Simulation summary

Crystal & Space group & Theory & Result \\
\hline
monoclinic K$_4$TiSiS$_6$ & Cm & r²SCAN & mass per unit volume 2.09 g cm⁻³; decomposition energy (negative if stable) 6 meV atom⁻¹; energy of cohesion 3.99 eV/atom \\
rhombohedral KPS$_3$ & R3c & r2SCAN+rVV10 & mass per unit volume 1.99 g cm⁻³; decomposition energy (negative if stable) 85 meV atom⁻¹; energy of cohesion 3.45 eV/atom \\
monoclinic Hg$_2$SbF$_7$ & C2/m & r2SCAN+D4 & mass per unit volume 6.19 g cm⁻³; decomposition energy (negative if stable) 32 meV atom⁻¹ \\
hexagonal HfNiSiH & P$\bar{6}$m2 & GGA-PBEsol & mass per unit volume 9.71 g cm⁻³; total DOS at the Fermi energy 0.40 per eV per atom \\
trigonal Tl$_2$MgSe$_2$ & P$\bar{3}$m1 & r²SCAN & mass per unit volume 6.94 g cm⁻³; energy of cohesion 3.01 eV/atom \\
tetragonal BaPd$_2$Sn$_2$ & P4/nmm & r²SCAN & mass per unit volume 7.95 g cm⁻³; decomposition energy (negative if stable) -26 meV atom⁻¹; energy of cohesion 4.10 eV/atom; total DOS at the Fermi energy 0.52 per eV per atom \\
tetragonal Mn$_2$PdAu & I4/mmm & r²SCAN & mass per unit volume 11.00 g cm⁻³; energy of cohesion 3.92 eV/atom; total DOS at the Fermi energy 0.297 per eV per atom \\
monoclinic Ba$_7$B$_{16}$O$_{31}$ & C2 & r²SCAN & mass per unit volume 3.64 g cm⁻³; energy of cohesion 6.56 eV/atom \\